First-principles data

## bare Pt(111), one impact of a neutral 4 eV Xe atom, incident at 45° from the normal, on a line that passes 1.59 Å from Pt at the top and 1.69 Å from Pt at the top, slab at 0 K
r2SCAN molecular dynamics results
remark: one trajectory, not a mean
kinetic energy of the atoms that stay (at the run's end, after 473 fs): 0.46 eV
gain in potential energy (at the run's end, after 473 fs): 0.78 eV
energy carried off by the damping that stands for the surrounding solid (at the run's end, after 473 fs): 0.41 eV

## clean Si(100)-p(2×2) with buckled dimers, one impact of a neutral 25 eV H atom, incident along the normal, aimed at a point 0.1 Å from the highest Si atom, on a line that passes 0.10 Å from Si at the top and 1.82 Å from Si 1.4 Å below the top, slab at 0 K
r2SCAN molecular dynamics results
remark: the pseudopotentials make the closest collision's repulsion too low; one trajectory, not a mean
kinetic energy of the atoms that stay (at the run's end, after 113 fs): 1.59 eV
gain in potential energy (at the run's end, after 113 fs): 1.93 eV
energy carried off by the damping that stands for the surrounding solid (at the run's end, after 113 fs): 0.04 eV

## bare W(110), one impact of a neutral 25 eV F atom, incident along the normal, aimed at a point 0.1 Å from the highest W atom, on a line that passes 0.10 Å from W at the top and 1.48 Å from W 2.1 Å below the top, slab at 0 K
r2SCAN molecular dynamics results
remark: the pseudopotentials make the closest collision's repulsion too high; one trajectory, not a mean
kinetic energy of the atoms that stay (at the run's end, after 148 fs): 3.28 eV
gain in potential energy (at the run's end, after 148 fs): 4.21 eV
energy carried off by the damping that stands for the surrounding solid (at the run's end, after 148 fs): 0.08 eV